DFT results

(0001) face of beta-Si3N4 carrying 6.0 OH sites and 6.0 NH sites per nm², band of the N-H stretch of hydrogen-bonded NH bonded to two Si (one mode per cell) at the reacting site after the step O-H* + Hf(NMe2)4 → O-Hf(NMe2)3* + HNMe2, in-plane cell area of 1.5 nm²
functional: rev-vdW-DF2
remark: the product may have lower forms
avg. bond length (stretching bonds): 1.023 Å